Computed values

A substitutional Os impurity at the Ti site in rutile titanium dioxide [P4_2/mnm] (charge +1, spin 3/2, about D2h symmetry, nucleus: Ti with 6 O at 1.93 to 2.00 Å, 3.59 Å from the atom with the most spin, mean of 4 alike) was studied in DD-PBE0 on HSE06 geometries (remark: hardly checked against measurements for such a metal), where its isotropic ⁴⁷Ti hyperfine coupling a equals -0.98 MHz and its axial ⁴⁷Ti hyperfine coupling b (A∥ = a + 2b) equals -0.21 MHz. Within PBEsol on HSE06 geometries, the Ti-Lu pair (Ti_{Hf}–Lu_{Hf}) in m-hafnium oxide (charge 0, spin 1/2, about C1 symmetry, nucleus: Ti with 7 O at 1.82 to 2.24 Å, part of the defect, 2.08 Å from the atom with the most spin) (remark: transition-metal guests' couplings missed their lab check; much of the isotropic part may be the PAW potential's error; the orbital term is left out, and may be large) is found to have an isotropic ⁴⁷Ti hyperfine coupling a of 2.24 MHz. Within r2SCAN on HSE06 geometries, the Ti-C pair (Ti_{Al}–C_{N}) in wurtzite aluminum nitride [P6_3mc] (charge -1, spin 1/2, about Cs symmetry, nucleus: Ti with 1 C at 1.93 Å and 3 N at 2.02 to 2.10 Å, part of the defect and with the most spin) (remark: transition-metal guests' couplings missed their lab check; much of the isotropic part may be the PAW potential's error; the orbital term is left out, and may be large; in a test radical the isotropic part was over 25% off the all-electron value) is found to have an isotropic ⁴⁷Ti hyperfine coupling a of 27.0 MHz. Within PBEsol on HSE06 geometries, Mo on Ti's site in tetragonal SrTiO3 [I4/mcm] (charge 0, spin 1, about C4h symmetry, nucleus: Ti with 6 O at 1.88 to 1.99 Å, 3.9 Å from the atom with the most spin, mean of 2 alike) (remark: hardly checked against measurements for such a metal; much of the isotropic part may be the PAW potential's error; some of the distortion may be the host's own; the orbital term is left out, and may be large) is found to have an isotropic ⁴⁷Ti hyperfine coupling a of 2.57 MHz.